Simulation summary

Mg2Zn3SSe4 (R3m), +0.8% biaxial strain parallel to (10-10) by r2SCAN -> strain energy 0.964 meV atom⁻¹, ⟨σ∥⟩ (tension positive) 0.820 GPa
B1 MgO, +1.6% axial strain in the [110] direction by r2SCAN -> strain energy 2.356 meV atom⁻¹, uniaxial stress σ (positive in tension) 5.010 GPa
ordered Mg0.2Cd0.8Se (R3m), -1.2% biaxial strain parallel to (0001) by PBEsol -> strain energy 2.140 meV atom⁻¹, ⟨σ∥⟩ (tension positive) -1.036 GPa
V2B3 (Cmcm), +1% biaxial strain in the (001) plane by MACE-MPA-0 (machine-learned potential) -> strain energy 3.769 meV atom⁻¹, ⟨σ∥⟩ (tension positive) 7.063 GPa
magnesium zinc oxide Mg2ZnO3 (I4/mmm), -2.4% axial strain in the [110] direction by PBEsol -> strain energy 4.217 meV atom⁻¹, uniaxial stress σ (positive in tension) -5.949 GPa
magnesium zinc oxide Mg5ZnO6 (R32), (0001) biaxial strain, ε∥ = +1%, ε⊥ = 0 by OFR2 -> strain energy 1.975 meV atom⁻¹, ⟨σ∥⟩ (tension positive) 3.096 GPa
zinc-blende ZnS (F-43m), under +2.25% shear between [110] and [001] by SevenNet-0+D3(BJ) (machine-learned potential) -> strain energy 1.304 meV atom⁻¹, shear stress σs 0.955 GPa
CaPbHf2O6 (Imm2), +3% biaxial strain in the (100) plane by r2SCAN (remark: doubtful: two programs disagree under PBEsol) -> strain energy 23.83 meV atom⁻¹
tiemannite (HgSe), -2% biaxial strain parallel to (111) by WC -> strain energy 6.030 meV atom⁻¹, ⟨σ∥⟩ (tension positive) -1.628 GPa
Al3PAs2 (I-4m2), -1% biaxial strain parallel to (001) by PET-MAD-S 1.6 (machine-learned potential) -> strain energy 1.562 meV atom⁻¹, ⟨σ∥⟩ (tension positive) -1.146 GPa
cubic InN, +1.2% axial strain in the [111] direction by r2SCAN -> strain energy 1.398 meV atom⁻¹, uniaxial stress σ (positive in tension) 2.547 GPa
Nb2O2IBr3 (P1), +3% axial strain in the [010] direction by rVV10 -> strain energy 5.619 meV atom⁻¹, uniaxial stress σ (positive in tension) 2.452 GPa
InAl3N2As2 (P3m1), -1% biaxial strain parallel to (11-20) by PET-OMAD-S (machine-learned potential) -> strain energy 1.605 meV atom⁻¹, ⟨σ∥⟩ (tension positive) -1.498 GPa
rock-salt NaF, -1.5% biaxial strain parallel to (111) by PBEsol+D3 -> strain energy 1.670 meV atom⁻¹, ⟨σ∥⟩ (tension positive) -1.435 GPa
chalcopyrite ZnSnAs2 (I-42d), +0.5% biaxial strain in the (001) plane by PBEsol -> strain energy 0.312 meV atom⁻¹, ⟨σ∥⟩ (tension positive) 0.411 GPa
wurtzite GaN (P6_3mc), +2.4% axial strain in the [11-20] direction by r2SCAN -> strain energy 5.755 meV atom⁻¹, uniaxial stress σ (positive in tension) 6.827 GPa
sodium lithium actinium phosphide NaLi2AcP2 (P-3m1), (0001) biaxial strain, ε∥ = -4.5%, ε⊥ = 0 by LDA -> strain energy 39.97 meV atom⁻¹, ⟨σ∥⟩ (tension positive) -8.031 GPa
2H-BaNiO3, +1% biaxial strain parallel to (0001) by rev-vdW-DF2 -> strain energy 1.696 meV atom⁻¹, ⟨σ∥⟩ (tension positive) 2.064 GPa
strontium palladium fluoride SrPdF6 (Fm-3m), +1% biaxial strain parallel to (001) by PET-MAD-S 1.6 (machine-learned potential) -> strain energy 1.638 meV atom⁻¹, ⟨σ∥⟩ (tension positive) 1.265 GPa
ordered MgS0.5Te0.5 (R3m), +1.5% biaxial strain parallel to (0001) by PBEsol -> strain energy 2.918 meV atom⁻¹, ⟨σ∥⟩ (tension positive) 1.128 GPa
CaMg5Se6 (C2/m), +1% biaxial strain in the (100) plane, other dimensions held by SevenNet-l3i5+D3(BJ) (machine-learned potential) -> strain energy 1.931 meV atom⁻¹, ⟨σ∥⟩ (tension positive) 1.443 GPa
scandium indium aluminum nitride ScIn2AlN4 (R-3m), +1.2% biaxial strain parallel to (0001) by vdW-DF-cx -> strain energy 4.493 meV atom⁻¹, ⟨σ∥⟩ (tension positive) 5.107 GPa
beryllium zinc telluride BeZnTe2 (P-4m2), +1.5% axial strain in the [001] direction by WC -> strain energy 0.917 meV atom⁻¹, uniaxial stress σ (positive in tension) 0.883 GPa
Sn3TeSe5 (R3), +0.75% biaxial strain parallel to (0001) by r²SCAN+rVV10 -> strain energy 1.137 meV atom⁻¹, ⟨σ∥⟩ (tension positive) 0.868 GPa
AlBN2 (Pm), +3.6% biaxial strain parallel to (100) by rev-vdW-DF2 -> strain energy 19.13 meV atom⁻¹, ⟨σ∥⟩ (tension positive) 8.230 GPa
PtNiGe2Si2 (R-3m), +2.4% uniaxial strain along [0001] by MACE-MPA-0 (machine-learned potential) -> strain energy 2.819 meV atom⁻¹, uniaxial stress σ (positive in tension) 2.412 GPa
CdZn3Se4 (P-4m2), +1.5% biaxial strain in the (110) plane, other dimensions held by PBEsol+U -> strain energy 4.203 meV atom⁻¹, ⟨σ∥⟩ (tension positive) 1.881 GPa
cinnabar CdTe (P3_121), -1.2% biaxial strain parallel to (10-10) by Stillinger-Weber (force field) -> strain energy 1.010 meV atom⁻¹, ⟨σ∥⟩ (tension positive) -0.419 GPa
strontium calcium hafnium nitride SrCaHf2N4 (P4mm), -0.8% biaxial strain parallel to (001) by r2SCAN -> strain energy 1.408 meV atom⁻¹, ⟨σ∥⟩ (tension positive) -1.754 GPa
YLu2F3Br6 (C2/m), +0.5% axial strain in the [001] direction by optB88-vdW -> strain energy 0.076 meV atom⁻¹, uniaxial stress σ (positive in tension) 0.179 GPa
Tl2PdCl3Br (Amm2), +0.8% axial strain in the [001] direction by MACE-MPA-0 (machine-learned potential) -> strain energy 0.081 meV atom⁻¹, uniaxial stress σ (positive in tension) 0.103 GPa
Hf2TaSe3Te3 (P3m1), (0001) biaxial strain, ε∥ = -4.5%, ε⊥ = 0 by optB88-vdW -> strain energy 47.49 meV atom⁻¹, ⟨σ∥⟩ (tension positive) -6.678 GPa